DFT results

formula; functional; shortest distance to an Zn atom at the transition state of the lowest-barrier hop [Å]; vertical distance above the clean surface's outermost atom at the saddle of the minimum-barrier hop [Å]; q_Bader(TS), lowest-barrier hop [e]; absolute Hirshfeld spin moment of the adatom at the saddle point of the easiest hop [Bohr magnetons]
individual Bi atom on the (0001) surface of Zn; r²SCAN+rVV10; 2.70; 2.21; -0.15; 0.00